Computed values

CoHfZn (No. 63), uniaxial strain ∥ [100]: -0.75%; HSE; density of states within about 0.2 eV of the Fermi level 0.355 states/eV per atom; energy relative to the unstrained cell 0.405 meV/atom; uniaxial stress, positive in tension -1.283 GPa
Ti3Sn (Pm-3m), -0.8% biaxial strain in the (001) plane; r²SCAN; density of states within about 0.2 eV of the Fermi level 1.253 states/eV per atom; mean Fermi velocity 2.122 10⁵ m/s; energy relative to the unstrained cell 0.749 meV/atom; mean in-plane stress, positive in tension -0.697 GPa
SrAgNiZn (R3m), on the lattice of SrIrNiZn; r²SCAN; density of states within about 0.2 eV of the Fermi level 0.429 states/eV per atom; mean Fermi velocity 5.120 10⁵ m/s; Drude plasma energy (mean over directions) 4.147 eV; Drude plasma energy (in the basal plane) 4.854 eV; Drude plasma energy (along c) 2.115 eV; resistivity times mean free path, ρλ (mean over directions) 18.16 10⁻¹⁶ Ω m²
Al₂In₂La (No. 139); r²SCAN; density of states within about 0.2 eV of the Fermi level 0.514 states/eV per atom; Drude plasma energy (mean over directions) 4.823 eV; Drude plasma energy (in the basal plane) 4.631 eV; Drude plasma energy (along c) 5.186 eV; resistivity times mean free path, ρλ (mean over directions) 14.69 10⁻¹⁶ Ω m²; resistivity times mean free path, ρλ (in the basal plane) 16.65 10⁻¹⁶ Ω m²
Al₄ScY (No. 216); GGA-PBEsol; density of states within about 0.2 eV of the Fermi level 0.643 states/eV per atom; shear modulus (Hill average) 64.60 GPa; Young's modulus (Hill average) 155.7 GPa; elastic constant C11 185.4 GPa; elastic constant C12 39.31 GPa; elastic constant C44 59.49 GPa
Mg3Si2 (P4/mbm); r²SCAN+SOC; density of states within about 0.2 eV of the Fermi level 0.249 states/eV per atom
Ga₃Ru₂ (No. 139); r²SCAN+D3(BJ)-ATM+SOC; density of states within about 0.2 eV of the Fermi level 0.336 states/eV per atom
Hf₂SbW (No. 123); LDA (VWN); density of states within about 0.2 eV of the Fermi level 0.715 states/eV per atom; mean Fermi velocity 4.190 10⁵ m/s
moncheite (platinum ditelluride), uniaxial strain ∥ [112̄0]: +0.5%; r²SCAN+SOC; density of states within about 0.2 eV of the Fermi level 0.390 states/eV per atom; mean Fermi velocity 4.854 10⁵ m/s; energy relative to the unstrained cell 0.231 meV/atom; uniaxial stress, positive in tension 0.523 GPa
GeNi₂PdPtSi (No. 99), uniaxial strain ∥ [110]: -2.4%; rVV10; density of states within about 0.2 eV of the Fermi level 0.223 states/eV per atom; energy relative to the unstrained cell 5.177 meV/atom; uniaxial stress, positive in tension -5.053 GPa
Au3Cu (Cmmm); MS-PBEl; density of states within about 0.2 eV of the Fermi level 0.300 states/eV per atom; mean Fermi velocity 10.62 10⁵ m/s
Mo2NiSi2 (P4/mbm); HSE; density of states within about 0.2 eV of the Fermi level 0.306 states/eV per atom; shear modulus (Hill average) 105.1 GPa; Young's modulus (Hill average) 275.5 GPa; elastic constant C11 367.4 GPa; elastic constant C12 152.2 GPa; elastic constant C13 209.0 GPa
AgAsCu₂Te₄ (No. 121), ε_biax = +1.6% in the (001) plane; r²SCAN+D3(BJ); density of states within about 0.2 eV of the Fermi level 0.179 states/eV per atom; energy relative to the unstrained cell 2.276 meV/atom; mean in-plane stress, positive in tension 0.845 GPa
zinc blende cobalt mononitride; r²SCAN; density of states within about 0.2 eV of the Fermi level 0.720 states/eV per atom; mean Fermi velocity 5.006 10⁵ m/s
Y3Ru2Ni (P4/mmm); r²SCAN (remark: doubtful); density of states within about 0.2 eV of the Fermi level 0.418 states/eV per atom
PbSn (No. 187); r²SCAN+D3(BJ); density of states within about 0.2 eV of the Fermi level 0.141 states/eV per atom
AlScZr (No. 129); r²SCAN; density of states within about 0.2 eV of the Fermi level 0.737 states/eV per atom; Drude plasma energy (mean over directions) 3.131 eV; Drude plasma energy (in the basal plane) 3.592 eV; Drude plasma energy (along c) 1.898 eV; resistivity times mean free path, ρλ (mean over directions) 17.93 10⁻¹⁶ Ω m²; resistivity times mean free path, ρλ (in the basal plane) 13.90 10⁻¹⁶ Ω m²
InRu₂Ta (No. 225); r²SCAN+rVV10; density of states within about 0.2 eV of the Fermi level 0.127 states/eV per atom
AsGa₂InSb₂ (No. 156), ε_biax = -1.2% in the (0001) plane; HSE; density of states within about 0.2 eV of the Fermi level 0.041 states/eV per atom
Cd3N2 (P-3m1), on the lattice of Ca3N2; r²SCAN; density of states within about 0.2 eV of the Fermi level 0.097 states/eV per atom
CaMgSn (No. 129); v2-sregTM; density of states within about 0.2 eV of the Fermi level 0.144 states/eV per atom
Pt₅Ru (No. 65), in the unit cell of RuIr₅; OFR2; density of states within about 0.2 eV of the Fermi level 1.425 states/eV per atom
Hf₃SeTe₅ (No. 146); rev-vdW-DF2; density of states within about 0.2 eV of the Fermi level 0.214 states/eV per atom
CoSiSn (No. 216); HSE; density of states within about 0.2 eV of the Fermi level 0.330 states/eV per atom; mean Fermi velocity 8.752 10⁵ m/s